Calculated properties

According to PET-OMAD-S (machine-learned potential), TiZr2Pt [Ama2] has a B_0 of 135 GPa.
According to MACE-MPA-0 (machine-learned potential), MgY2HfO6 [R-3, no. 148] has a B_0 of 101 GPa.
At the PET-OMat-S (machine-learned potential) level, MgWPt2 [P4/mmm, no. 123] shows a B_0 of 170 GPa.
According to DFT-PBEsol, Mn4Rh4Bi3Sb [P-43m] has a B_0 of 115 GPa.
At the PET-OMat-S (machine-learned potential) level, ordered Cs0.25K0.25Rb0.5MgAs [I4mm, no. 107] shows a B_0 of 21 GPa.
At the DFT-PBEsol level, VMo3Ga2C2 [P3m1, no. 156] shows a B_0 of 198 GPa.
According to PET-MAD-S 1.6 (machine-learned potential), ordered K0.5Na0.5LiSe [P4mm, no. 99] has a B_0 of 26 GPa.
According to DFT-PBEsol, ZnAl5 [P-1] has a B_0 of 82 GPa.
According to DFT-PBEsol, ordered H2Mg0.5Cd0.5O2 [P1, no. 1] has a B_0 of 74 GPa.
At the PET-OMAD-S (machine-learned potential) level, LiMgIrSn [F-43m, no. 216] shows a B_0 of 104 GPa.
At the DFT-PBEsol level, ordered Al2Sn0.5Si0.5Te [I-4, no. 82] shows a B_0 of 51 GPa.
At the MACE-MPA-0 (machine-learned potential) level, Hf3MnO [Pm-3m, no. 221] shows a B_0 of 139 GPa.
According to DFT-PBEsol, AgCuAl2 [I4/mmm] has a B_0 of 112 GPa.
According to DFT-r2SCAN, V6Ga2C [Immm, no. 71] (remark: doubtful: the cell is unstable against strain in DFT) has a B_0 of 199 GPa.
At the DFT-PBEsol level, YAg2In4 [P4/mmm, no. 123] shows a B_0 of 71 GPa.
According to PET-OMat-S (machine-learned potential), ordered Cd0.2Hg0.6Zn0.2S [R3m, no. 160] has a B_0 of 53 GPa.